formula, case, method, remark, result
the gas-phase reaction ZnMeF → ZnMe + F, -, CCSD(T)//PBE0-D3(BJ), -, bond strength as the dissociation enthalpy at T = 298 K 545.6 kJ/mol
gas-phase reaction P(nPr)3 → P(nPr)2 + nPr, -, r2SCAN-D4//PBE0-D3(BJ), -, bond strength as the dissociation enthalpy at T = 298 K 266.9 kJ/mol
gas-phase reaction GaCl2(dmp) → GaCl2 + dmp, dmp: 3-dimethylaminopropyl, PBE0-D3(BJ), not checked against measurements, "bond strength as the dissociation enthalpy at T = 298 K 393.2 kJ/mol; reaction entropy change at 298 K, 1 bar 221 J/(mol K)"
gas-phase reaction S(OEt)2 → S(OEt) + OEt, -, ωB97M-V//PBE0-D3(BJ), not checked against measurements, bond strength as the dissociation enthalpy at T = 298 K 264.0 kJ/mol; G(products) − G(reactants) at 298 K and 1 bar 205 kJ/mol; G(products) − G(reactants) at 500 K and 1 bar 163 kJ/mol; G(products) − G(reactants) at 700 K and 1 bar 122 kJ/mol
gas-phase reaction GeMe3 → GeMe2 + Me, -, ωB97M-V//PBE0-D3(BJ), a structure keeps a stray imaginary mode, bond strength as the dissociation enthalpy at T = 298 K 201.5 kJ/mol; G(products) − G(reactants) at 298 K and 1 bar 156 kJ/mol; G(products) − G(reactants) at 500 K and 1 bar 126 kJ/mol; G(products) − G(reactants) at 700 K and 1 bar 96 kJ/mol
gas-phase reaction TaCl3 → TaCl2 + Cl, -, CCSD(T)//PBE0-D3(BJ), a ground state's spin is unsure, bond strength as the dissociation enthalpy at T = 298 K 462.2 kJ/mol
gas-phase reaction CoCl2(thf) → CoCl2 + THF, thf: tetrahydrofuran, PBE0-D3(BJ), this method missed its lab check, "bond strength as the dissociation enthalpy at T = 298 K 88.2 kJ/mol; reaction entropy change at 298 K, 1 bar 139 J/(mol K)"
the gas-phase reaction TaF4Br → TaF4 + Br, -, r2SCAN-D4//PBE0-D3(BJ), -, bond strength as the dissociation enthalpy at T = 298 K 354.8 kJ/mol
gas-phase reaction Ga(iBu)Cl2 → GaCl2 + iBu, -, CCSD(T)//PBE0-D3(BJ), not checked against measurements, bond strength as the dissociation enthalpy at T = 298 K 312.5 kJ/mol
gas-phase reaction Ru(iPr-fmd)2 → Ru(iPr-fmd) + iPr-fmd, "iPr-fmd: N,N'-diisopropylformamidinato", ωB97M(2)//PBE0-D3(BJ), not checked against measurements; a ground state's spin is unsure, bond strength as the dissociation enthalpy at T = 298 K 456.6 kJ/mol
gas-phase reaction ZnH(OiPr) → Zn(OiPr) + H, -, ωB97M-V//PBE0-D3(BJ), -, bond strength as the dissociation enthalpy at T = 298 K 342.6 kJ/mol; G(products) − G(reactants) at 298 K and 1 bar 309 kJ/mol; G(products) − G(reactants) at 500 K and 1 bar 285 kJ/mol; G(products) − G(reactants) at 700 K and 1 bar 261 kJ/mol
gas-phase reaction W(NtBu)2(OtBu)2 → W(NtBu)2(OtBu) + OtBu, -, r2SCAN-D4//PBE0-D3(BJ), not checked against measurements, bond strength as the dissociation enthalpy at T = 298 K 423.6 kJ/mol
gas-phase reaction SiH2(PMe3) → SiH2 + PMe3, -, r2SCAN-D4//PBE0-D3(BJ), not checked against measurements, bond strength as the dissociation enthalpy at T = 298 K 189.8 kJ/mol
the gas-phase reaction Ti(NH2)4 → Ti(NH2)3 + NH2, -, CCSD(T)//PBE0-D3(BJ), not checked against measurements, bond strength as the dissociation enthalpy at T = 298 K 364.4 kJ/mol
gas-phase reaction GaH3(thf) → GaH3 + THF, thf: tetrahydrofuran, CCSD(T)//PBE0-D3(BJ), -, bond strength as the dissociation enthalpy at T = 298 K 73.0 kJ/mol
gas-phase reaction MoCl2 → MoCl + Cl, -, CCSD(T)//PBE0-D3(BJ), -, bond strength as the dissociation enthalpy at T = 298 K 378.3 kJ/mol
gas-phase reaction Co(allyl)(CO)3 → Co(allyl)(CO)2 + CO, -, r2SCAN-D4//PBE0-D3(BJ), this method missed its lab check, bond strength as the dissociation enthalpy at T = 298 K 132.4 kJ/mol
gas-phase reaction GeCpCl3 → GeCpCl2 + Cl, -, ωB97M-V//PBE0-D3(BJ), -, bond strength as the dissociation enthalpy at T = 298 K 384.0 kJ/mol; G(products) − G(reactants) at 298 K and 1 bar 340 kJ/mol; G(products) − G(reactants) at 500 K and 1 bar 309 kJ/mol; G(products) − G(reactants) at 700 K and 1 bar 278 kJ/mol
the gas-phase reaction MoO2Cl2(NHMe2) → MoO2Cl2 + HNMe2, -, ωB97M-V//PBE0-D3(BJ), this method missed its lab check, bond strength as the dissociation enthalpy at T = 298 K 90.5 kJ/mol; G(products) − G(reactants) at 298 K and 1 bar 39 kJ/mol; G(products) − G(reactants) at 500 K and 1 bar 3 kJ/mol; G(products) − G(reactants) at 700 K and 1 bar -32 kJ/mol
gas-phase reaction GeMe3(SiCl3) → GeMe3 + SiCl3, -, PBE0-D3(BJ), -, "bond strength as the dissociation enthalpy at T = 298 K 316.1 kJ/mol; reaction entropy change at 298 K, 1 bar 184 J/(mol K)"
gas-phase reaction MoEt4 → MoEt3 + Et, -, ωB97M-V//PBE0-D3(BJ), -, bond strength as the dissociation enthalpy at T = 298 K 244.4 kJ/mol; G(products) − G(reactants) at 298 K and 1 bar 185 kJ/mol; G(products) − G(reactants) at 500 K and 1 bar 143 kJ/mol; G(products) − G(reactants) at 700 K and 1 bar 102 kJ/mol
gas-phase reaction TiCl3(Me-amd) → TiCl2(Me-amd) + Cl, "Me-amd: N,N'-dimethylacetamidinato", CCSD(T)//PBE0-D3(BJ), -, bond strength as the dissociation enthalpy at T = 298 K 327.4 kJ/mol
the gas-phase reaction AlF3(CO) → AlF3 + CO, -, r2SCAN-D4//PBE0-D3(BJ), this method missed its lab check, bond strength as the dissociation enthalpy at T = 298 K 65.9 kJ/mol
gas-phase reaction HfI4 → HfI3 + I, -, PBE0-D3(BJ), not checked against measurements, "bond strength as the dissociation enthalpy at T = 298 K 352.7 kJ/mol; reaction entropy change at 298 K, 1 bar 150 J/(mol K)"